Computed values

silicon in #227, periodically ordered alloy containing 1 C_Si per 8 Si lattice sites, charge-neutral Si7C cell with P-43m symmetry by r2SCAN (remark: good to about 1 Å³) → (V_alloy − V_host) per C atom -22.9 Å3